Simulation summary

Within rigid-ion Morse (force field), ordered Ge₀.₂₅Sn₀.₅Si₀.₂₅O₂ (space group P2/m, no. 10) is found to have an average volume per atom of 10 Å3/atom.
Within PBE, a neutral Br vacancy in K4Cl3Br (space group R-3m) (under +1% of biaxial strain in the (0001) plane ({111} on the underlying cubic axes), 32-atom cell) (remark: doubtful) is found to have a total spin moment ms of the cell of 0.959 μB.
Within vdW-DF-cx, a two-dimensional (2D) nanosheet of 2H-WSSe (1 layer) (remark: doubtful) is found to have an electron affinity (EA) of 3.4 eV.
ordered Hf₀.₅Ti₀.₅O₂(010) (space group Pc, no. 7) (5.3 Å film) was studied in LAK, where its ionisation energy equals 8.4 eV.
Zn substituting for Al (next to 2 As and 2 P) in Al3P2As (space group Imm2) (1 in 15) was studied in BLYP (remark: doubtful: it includes the strain energy of another functional's geometry), where its energy of substitution equals 1.9 eV.
Within TPSS, a two-dimensional (2D) nanosheet of ordered W₀.₅Mo₀.₅SO is found to have an electron affinity (EA) of 4.3 eV.
ReMoS₄ (space group Pm, no. 6) was studied in PBE+D3(BJ), where its density of electronic states g(E) within roughly 0.2 eV on either side of the Fermi level equals 0.470 states/eV per atom.
Within SCAN, Ni4Co3Pt (space group P4/mmm) is found to have a density of electronic states g(E) within roughly 0.4 eV on either side of the Fermi level of 0.939 states/eV per atom, a spin polarization ratio near the Fermi energy of -64.46 % and a largest atomic spin magnetic moment of 1.959 μB.